First-principles data

When a silicon-for-aluminum substitution (SiAl) (site 2 of 5) in Al$_{5}$Ga$_{3}$As$_{8}$ (Pm, monoclinic) (1 in 10) is calculated with GGA-PBEsol, the ΔE$_{sub}$ is 1.64 eV. We ran GGA-PBEsol on a germanium-for-oxygen substitution (GeO) (site 8 of 8) in SiO$_{2}$ (C2/m, monoclinic) (1 in 24) and found that its ΔE$_{sub}$ is 7.16 eV. When a lead-for-tin substitution (PbSn) in SnNi$_{3}$ (I4/mmm, tetragonal) (1 in 8) is calculated with GGA-PBEsol, the ΔE$_{sub}$ is 1.37 eV. We ran GGA-PBEsol on a sulfur-for-chlorine substitution (SCl) (4-fold site) in BiAgRb$_{2}$Cl$_{6}$ (I4/m, tetragonal) (1 in 18) and found that its ΔE$_{sub}$ is 2.19 eV. When a vanadium-for-chromium substitution (site 1 of 2) in Cr$_{3}$C$_{2}$ (Cmcm, orthorhombic) (1 in 18) is calculated with BEEF-vdW (remark: doubtful: it includes the strain energy of another functional's geometry), the ΔE$_{sub}$ is -0.59 eV. We ran PET-OMAD-S (machine-learned potential) on Pd substituting for Cu (site 3 of 4) in MgY3Cu8 (Cm) (1 in 24) and found that its ΔE$_{sub}$ is -1.14 eV. We ran rVV10 on a phosphorus-for-sulfur substitution (PS) (6-fold site) in ikunolite (Bi$_{4}$S$_{3}$) (1 in 12) and found that its ΔE$_{sub}$ is 1.13 eV. We ran GGA-PBEsol on a rhenium-for-manganese substitution (ReMn) in MnNaO$_{4}$ (P2$_{1}$/c, monoclinic) (1 in 4) and found that its ΔE$_{sub}$ is -2.12 eV. We ran GGA-PBEsol on a ruthenium-for-tin substitution (RuSn) in SnZnCu$_{2}$S$_{4}$ (I$\bar{4}$2m, tetragonal) (1 in 4) and found that its ΔE$_{sub}$ is 1.34 eV. We ran r2SCAN+D3(BJ) on a zinc-for-indium substitution (ZnIn) (next to 4 As) in In$_{5}$As$_{3}$S$_{3}$ (Pm, monoclinic) (1 in 15) (remark: doubtful: it includes the strain energy of another functional's geometry) and found that its ΔE$_{sub}$ is 0.74 eV. When a zinc-for-scandium substitution (Zn$_{\mathrm{Sc}}$) in scheelite-type VScO$_{4}$ (1 in 10) is calculated with HSE06, the ΔE$_{sub}$ is 9.06 eV. We ran GGA-PBEsol on an iron-for-zinc substitution (FeZn) in WZnO$_{4}$ (P2/c, monoclinic) (1 in 4) and found that its ΔE$_{sub}$ is 1.20 eV.